gas-phase dissociation SnCl3(SMe) → SnCl3 + SMe / PBE0-D3(BJ)//ωB97X-D3(BJ) (remark: not checked against measurements) / energy required to break the bond at T = 0 K: 2.67 eV
dissociation of gaseous ReH into Re and H atoms / CCSD(T)//ωB97X-D3(BJ) (remark: not checked against measurements) / energy required to break the bond at T = 0 K: 2.01 eV
gas-phase dissociation IrCp(NH3) → Ir(NH3) + Cp / r2SCAN-D4//ωB97X-D3(BJ) (remark: not checked against measurements) / energy required to break the bond at T = 0 K: 3.62 eV
gas-phase dissociation SnMe3(GeH3) → SnMe2(GeH3) + CH3 / r2SCAN-D4//ωB97X-D3(BJ) (remark: not checked against measurements) / energy required to break the bond at T = 0 K: 2.62 eV
gas-phase dissociation Al(NEt2)3 → Al(NEt2)2 + NEt2 / ωB97M-V//ωB97X-D3(BJ) (remark: not checked against measurements) / energy required to break the bond at T = 0 K: 4.09 eV
gas-phase dissociation GeMe3(NH2) → GeMe2(NH2) + CH3 / r2SCAN-D4//ωB97X-D3(BJ) (remark: not checked against measurements) / energy required to break the bond at T = 0 K: 3.02 eV
the gas-phase dissociation RhCp(CO)(PF3) → RhCp(CO) + PF3 / ωB97M-V//ωB97X-D3(BJ) (remark: not checked against measurements; a ground state's spin is unsure) / energy required to break the bond at T = 0 K: 2.27 eV
unimolecular gas-phase decomposition of Ti(SiH3)Cl3 to TiCl3 + SiH3 / PBE0-D3(BJ)//ωB97X-D3(BJ) (remark: not checked against measurements) / energy required to break the bond at T = 0 K: 1.62 eV